Computed values

α-cristobalite SiO2(101) with 4.9 single silanols per nm², band of the Si-O stretch of O bonded to Hf and Si (mixed with the Hf-O stretch of O bonded to Hf and Si; motion of the slab's own bonds; one mode per cell) at the reacting site after the step O-HfCl3* + HCOOH → O-HfCl2(O2CH)* + HCl (earlier: HfCl4 binds at O-H and loses Cl as HCl), 1.6 nm² cell; GGA-PBEsol (remark: not checked against measurements; another conformer than in r2SCAN+rVV10; the product may have lower forms); infrared intensity (per cell, field normal to the surface) 360 km/mol